DFT results

TiVFe [Cmcm, #63] by r2SCAN+SOC => Fe orbital moment for magnetization along the a axis 0.028 μ_B, μ_orb of Ti (spins ∥ b) -0.009 μ_B, μ_orb of Fe (spins ∥ b) 0.028 μ_B
CuCrRhSe4 [Imma, #74] by r2SCAN+SOC => orbital moment μL of Cr for spins parallel to the c axis -0.002 μ_B, Cu orbital moment for magnetization along the a axis 0.006 μ_B, Cr orbital moment for magnetization along the a axis -0.008 μ_B, Rh orbital moment for magnetization along the a axis 0.010 μ_B